DFT results

We ran ωB97M-V/SMD//B3LYP-D4 on H3PO4-assisted hydrolysis of the Si–O bond in the SiO2 cluster model Si(OSiH3)(OH)2-OH in aqueous solution (3 further explicit waters, etchant at 1 mol/L, associative path) (remark: this method missed its lab check; the change with temperature is unreliable) and found that its Gibbs free energy of activation ΔG‡ at 80 °C for the greatest climb from the reactants or any previously reached minimum is 92.3 kJ/mol, its base-10 logarithm of the per-bond Eyring rate in s⁻¹ at 80 °C and an etchant concentration of 1 mol L⁻¹ is -0.8, its Gibbs free energy of activation ΔG‡ at 160 °C for the greatest climb from the reactants or any previously reached minimum is 110.4 kJ/mol and its base-10 logarithm of the per-bond Eyring rate in s⁻¹ at 160 °C and an etchant concentration of 1 mol L⁻¹ is -0.4. When the aqueous cleavage of the Hf-O bond of Hf(OH)F2-OHf(OH)3 (a cluster model of HfO2) by water (3 further explicit waters, in pure water, hydrolysis) is calculated with ωB97M-V/SMD//B3LYP-D4 (remark: this method missed its lab check; the change with temperature is unreliable; the metal has fewer neighbors than in many solids, so may react far more easily than its film; the metal may hold too few waters; ωB97M-V's barriers on metals are below measured ones; forms with a further bridge, which can be much lower, were left out), the Gibbs free energy of activation ΔG‡ at 80 °C for the greatest climb from the reactants or any previously reached minimum is 63.8 kJ/mol, the log₁₀(k_TST/s⁻¹) per bond (pure H₂O, 80 °C) is 3.4, the Gibbs free energy of activation ΔG‡ at 160 °C for the greatest climb from the reactants or any previously reached minimum is 65.4 kJ/mol and the log₁₀(k_TST/s⁻¹) per bond (pure H₂O, 160 °C) is 5.1. We ran ωB97M-V/SMD//B3LYP-D4 on the aqueous cleavage of the Ga-N bond of GaF2(H2O)-NHGa(OH)2(H2O) (a cluster model of GaN) by H2O2 (keeping its O-O bond) (3 further explicit waters, etchant at 1 mol/L, a path on which the metal first binds the new group) (remark: this method missed its lab check; the change with temperature is unreliable; the metal has fewer neighbors than in many solids, so may react far more easily than its film; the metal may hold too few waters; ωB97M-V's barriers on metals are below measured ones; forms with a further bridge, which can be much lower, were left out) and found that its Gibbs free energy of activation ΔG‡ at 80 °C for the greatest climb from the reactants or any previously reached minimum is 75.6 kJ/mol and its base-10 logarithm of the per-bond Eyring rate in s⁻¹ at 80 °C and an etchant concentration of 1 mol L⁻¹ is 1.7. We ran ωB97M-V/SMD//B3LYP-D4 on the aqueous cleavage of the Ga-N bond of Ga(OH)F(H2O)-NHGa(OH)2(H2O) (a cluster model of GaN) by HF (3 further explicit waters, etchant at 1 mol/L, a path on which the metal first binds the new group) (remark: this method missed its lab check; the change with temperature is unreliable; the metal has fewer neighbors than in many solids, so may react far more easily than its film; the metal may hold too few waters; ωB97M-V's barriers on metals are below measured ones; forms with a further bridge, which can be much lower, were left out) and found that its Gibbs free energy of activation ΔG‡ at 80 °C for the greatest climb from the reactants or any previously reached minimum is 62.7 kJ/mol and its base-10 logarithm of the per-bond Eyring rate in s⁻¹ at 80 °C and an etchant concentration of 1 mol L⁻¹ is 3.6. When the aqueous cleavage of the Si-N bond of Si(OH)3-N(CH3)2 (a cluster model of SiCN) by water (helped by H3PO4) (3 further explicit waters, etchant at 1 mol/L, associative path) is calculated with ωB97M-V/SMD//B3LYP-D4 (remark: this method missed its lab check; the change with temperature is unreliable; ωB97M-V's Si-N barriers are far below those from measured etch rates), the Gibbs free energy of activation ΔG‡ at 80 °C for the greatest climb from the reactants or any previously reached minimum is 17.7 kJ/mol, the base-10 logarithm of the per-bond Eyring rate in s⁻¹ at 80 °C and an etchant concentration of 1 mol L⁻¹ is 10.3, the Gibbs free energy of activation ΔG‡ at 160 °C for the greatest climb from the reactants or any previously reached minimum is 23.9 kJ/mol and the base-10 logarithm of the per-bond Eyring rate in s⁻¹ at 160 °C and an etchant concentration of 1 mol L⁻¹ is 10.1. When the aqueous oxidation of the Si-Si bond of SiH(OSiH3)(SiH3)-SiH3 (a cluster model of silicon's native oxide) by H2O2 with F⁻ (3 further explicit waters, etchant at 1 mol/L, its parts already together, multistep oxidation) is calculated with ωB97M-V/SMD//B3LYP-D4 (remark: this method missed its lab check; the change with temperature is unreliable), the Gibbs free energy of activation ΔG‡ at 80 °C for the greatest climb from the reactants or any previously reached minimum is 86.7 kJ/mol and the common logarithm of the transition-state theory (TST) rate per bond per second with 1 molar pre-associated etchant at 80 °C is 0.0. We ran ωB97M-V/SMD//B3LYP-D4 on Si-O scission by HF2⁻(aq) in SiF3-OTi(OH)3 (Ti silicate cluster) (3 further explicit waters, etchant at 1 mol/L, associative path) (remark: this method missed its lab check; the change with temperature is unreliable; the metal has fewer neighbors than in many solids, so may react far more easily than its film; the metal may hold too few waters; forms with a further bridge, which can be much lower, were left out) and found that its Gibbs free energy of activation ΔG‡ at 80 °C for the greatest climb from the reactants or any previously reached minimum is 63.7 kJ/mol and its base-10 logarithm of the per-bond Eyring rate in s⁻¹ at 80 °C and an etchant concentration of 1 mol L⁻¹ is 3.5. We ran ωB97M-V/SMD//B3LYP-D4 on reaction of aqueous H3PO4 with the B(NH2)(OH)–NHB(NH2)2 cluster (BN model) breaking the B–N bond (3 further explicit waters, etchant at 1 mol/L, associative path) (remark: this method missed its lab check; the change with temperature is unreliable; probably overstates the barrier, as another protonated group would leave first) and found that its Gibbs free energy of activation ΔG‡ at 80 °C for the greatest climb from the reactants or any previously reached minimum is 48.8 kJ/mol, its base-10 logarithm of the per-bond Eyring rate in s⁻¹ at 80 °C and an etchant concentration of 1 mol L⁻¹ is 5.7, its Gibbs free energy of activation ΔG‡ at 160 °C for the greatest climb from the reactants or any previously reached minimum is 54.5 kJ/mol and its base-10 logarithm of the per-bond Eyring rate in s⁻¹ at 160 °C and an etchant concentration of 1 mol L⁻¹ is 6.4. When Si–O bond cleavage in Si(OSiH3)(OH)2-OH (SiO2 cluster model) by two HF molecules in aqueous solution (3 further explicit waters, etchant at 1 mol/L, its parts already together, associative path) is calculated with ωB97M-V/SMD//B3LYP-D4 (remark: this method missed its lab check; the change with temperature is unreliable), the Gibbs free energy of activation ΔG‡ at 80 °C for the greatest climb from the reactants or any previously reached minimum is 68.8 kJ/mol and the common logarithm of the transition-state theory (TST) rate per bond per second with 1 molar pre-associated etchant at 80 °C is 2.7. We ran ωB97M-V/SMD//B3LYP-D4 on OH⁻ attack on an In(OH)2(H2O)-AsH2 cluster representing InAs with In–As bond rupture in aqueous medium (1 further explicit water, etchant at 1 mol/L, hydrolysis) (remark: this method missed its lab check; the change with temperature is unreliable; the metal has fewer neighbors than in many solids, so may react far more easily than its film; the metal may hold too few waters; with so few waters the barrier may be far off; ωB97M-V's barriers on metals are below measured ones) and found that its Gibbs free energy of activation ΔG‡ at 80 °C for the greatest climb from the reactants or any previously reached minimum is 106.0 kJ/mol and its base-10 logarithm of the per-bond Eyring rate in s⁻¹ at 80 °C and an etchant concentration of 1 mol L⁻¹ is -2.8. We ran ωB97M-V/SMD//B3LYP-D4 on cleavage of SiF3-SiH2PH2 at its Si-Si bond by OH⁻ in water, as a cluster model for phosphorus-doped silicon (3 further explicit waters, etchant at 1 mol/L, associative path) (remark: this method missed its lab check; the change with temperature is unreliable) and found that its Gibbs free energy of activation ΔG‡ at 80 °C for the greatest climb from the reactants or any previously reached minimum is 68.6 kJ/mol and its base-10 logarithm of the per-bond Eyring rate in s⁻¹ at 80 °C and an etchant concentration of 1 mol L⁻¹ is 2.7. We ran ωB97M-V/SMD//B3LYP-D4 on the aqueous cleavage of the In-As bond of In(OH)2(H2O)-AsH2 (a cluster model of InAs) by water (6 further explicit waters, in pure water, hydrolysis) (remark: this method missed its lab check; the change with temperature is unreliable; the metal has fewer neighbors than in many solids, so may react far more easily than its film; the metal may hold too few waters; ωB97M-V's barriers on metals are below measured ones) and found that its Gibbs free energy of activation ΔG‡ at 80 °C for the greatest climb from the reactants or any previously reached minimum is 106.2 kJ/mol, its log₁₀(k_TST/s⁻¹) per bond (pure H₂O, 80 °C) is -2.8, its Gibbs free energy of activation ΔG‡ at 160 °C for the greatest climb from the reactants or any previously reached minimum is 118.1 kJ/mol and its log₁₀(k_TST/s⁻¹) per bond (pure H₂O, 160 °C) is -1.3.